Q: What does r2SCAN+rVV10 give for beta-sodium aluminum dioxide?
A: The structural energy difference, α-NaFeO2-type minus given structure is 5 meV per atom.

Task: estimate the hybrid DFT (HSE06) result for K3V2O6 (Cmmm).
Answer: theoretical electronic band gap 2.29 eV

Q: What does r2SCAN+rVV10 give for TaPtTe3 (P21/m)?
A: The D_calc is 9.47 g/cm^3, the E_hull (compound itself excluded from the hull) is 82 meV per atom, the cohesive energy of the solid is 4.78 eV per atom and the D(E_F) is 0.53 per eV per atom.

Q: What does DFT (r2SCAN) give for Eu3Hf3Sb4 (C2/m)?
A: The formation energy per atom is -0.83 eV per atom.